We ran r²SCAN+rVV10 with HSE06 band edges on interstitial Li in gamma-InSe in R3m (in the growth that favours it most, with chemical potentials relative to the elements of -1.49 eV for Li) (remark: a lower state may be missing; not checked against measurements) and found that its formation energy with Fermi level at valence band top (charge +1) is -0.48 eV and its formation energy with Fermi level in mid gap is 0.09 eV.

We ran r²SCAN with HSE06 band edges on a substitutional Ag impurity at the Ga site (Ag_Ga) in GaP (gallium(III) phosphide) (at the chemical-potential limit giving the lowest formation energy, Δμ(Ag) = 0 eV, Δμ(Ga) = -0.97 eV (elemental references)) (remark: not checked against measurements) and found that its formation energy with Fermi level at valence band top (charge 0) is 2.25 eV and its formation energy with Fermi level at valence band top (charge -2) is 3.71 eV.